Computed values

Q: What does RPBE give for SnSi<sub>7</sub>GeC<sub>7</sub> [R3m] (remark: doubtful: it includes the strain energy of another functional's geometry)?
A: The energy relative to the composition-weighted average of SnSi<sub>7</sub>Ge<sub>8</sub> and SnSi<sub>7</sub>C<sub>8</sub> in their I-4m2 forms is 283.7 meV per atom.

Task: estimate the RPBE result for SnSi<sub>7</sub>Ge<sub>7</sub>C [R3m] (remark: doubtful: it includes the strain energy of another functional's geometry).
Answer: energy relative to the composition-weighted average of SnSi<sub>7</sub>Ge<sub>8</sub> and SnSi<sub>7</sub>C<sub>8</sub> in their I-4m2 forms 126.6 meV per atom